* rutile HfO2 (P42/mnm), (001) surface, 8.0 Å film: DFT (PBEsol) electron affinity 2.0 eV [observed: HfO2 (phase not stated): electron affinity = 2.5 eV]
* zirconium disulfide, two-dimensional (2D) nanosheet: DFT (PBEsol) electron affinity 5.3 eV
* (010) Pb3CdSeTe3 surface (Cm), 11.0 Å thin film: HSE06 hybrid DFT electron affinity 3.8 eV
* HRhS2 (Pmn21), two-dimensional (2D) nanosheet, 2 layers thick: DFT-LDA electron affinity 4.9 eV
* TiMnO4 (P2/c), (001) surface, 9.7 Å film: r2SCAN+rVV10 (remark: not the ground state) electron affinity 5.9 eV
* TlBr (Cmcm), sheet, 2 layers: HSE06 hybrid DFT electron affinity 2.3 eV
* (100) Pb5SSe4 surface (I4/m), 9.6 Å thin film: r2SCAN meta-GGA electron affinity 3.5 eV
* (110) Ga2AsBi surface (I-42d), 14.9 Å thin film: r2SCAN meta-GGA electron affinity 4.1 eV
* silica, slab model of the (10-11) surface, thickness ≈ 14 Å, Se substituted for the outermost O: WC electron affinity 4.5 eV
* (11-20) TaAlN2 surface (P3m1), 6.2 Å thin film: HSE06 hybrid DFT electron affinity 2.8 eV
* (11-20) HgZn2S3 surface (R3m), 3.9 Å thin film: DFT (PBEsol) electron affinity 3.7 eV
* (001) chromium antimony trisulfide surface (Pnma), 18.8 Å thin film: DFT-LDA electron affinity 4.4 eV
* rock-salt AgF (Fm-3m), (001) surface, 7.3 Å film: r2SCAN meta-GGA electron affinity 5.1 eV
* (110) thortveitite-type calcium pyroarsenate surface, 5.5 Å thin film: HSE06 hybrid DFT (remark: doubtful: the cells may differ in a second way, such as a distortion that only some of them made, so their differences needn't come from the stated change) electron affinity 2.4 eV
* RhPoAt (C2/m), two-dimensional (2D) nanosheet, 3 layers thick: HSE06+D3(BJ) electron affinity 4.0 eV
* (100) CdHg4Se3Te2 surface (Imm2), 4.5 Å thin film: HSEsol electron affinity 3.9 eV
* (100) CaMnF6 surface (C2/m), 3.9 Å thin film: r2SCAN+rVV10 electron affinity 5.7 eV
* SrInAlTe4, slab model of the (100) surface, thickness t ≈ 12 Å (ordered-cell indices), Se substitution at the outermost Te sites: r2SCAN meta-GGA electron affinity 4.1 eV
* In2Ga3AsSb4 (Imm2), (010) surface, 8.8 Å film: DFT (PBEsol) electron affinity 4.2 eV
* Mg2BrI3 (Pm), two-dimensional (2D) nanosheet, 2 layers thick: TASK electron affinity 1.0 eV
* GaAlS3, neutral gallium antisite on the aluminum site in a sheet, simulation box of 20 atoms: HSE06 hybrid DFT electron affinity 4.0 eV
* (010) gallium niobate surface (Pnc2), 9.3 Å thin film: DFT (PBEsol) electron affinity 5.6 eV
* Li3YAs2, (10-10) film, about 11 Å thick (on the ordered crystal's own axes), with Ag for the outermost Li: optB86b-vdW electron affinity 4.9 eV
* (100) europium hydride bromide surface (P4/nmm), 10.1 Å thin film: DFT (PBEsol) electron affinity 2.1 eV
* B2NAs (C2), two-dimensional (2D) nanosheet, number of layers: 1: r2SCAN+rVV10 electron affinity 3.9 eV
* (110) Cd2OTe surface (I-42d), 6.1 Å thin film: DFT (PBEsol) electron affinity 4.3 eV
* (010) CaYCuTe3 surface (P21/m), 6.3 Å thin film: HSE06 hybrid DFT electron affinity 3.6 eV
* KCdSbCl6 (P312), (11-20) surface, 10.3 Å film: HSE06 hybrid DFT electron affinity 3.2 eV
* Ga3As2Sb (P31m), (10-10) surface, 18.5 Å film: r2SCAN meta-GGA electron affinity 4.0 eV
* (10-10) Cs2UI6 surface (P-3m1), 14.3 Å thin film: DFT (PBEsol) electron affinity 3.9 eV
* (010) PbSnSTe surface (Cm), 8.6 Å thin film: DFT-LDA electron affinity 3.8 eV
* tin monoxide (Pca21), two-dimensional (2D) nanosheet, 2 layers thick: rev-vdW-DF2 electron affinity 3.1 eV [observed: SnO (P4/nmm): electron affinity = 3.8 eV (printed film about 4 nm thick, UPS)]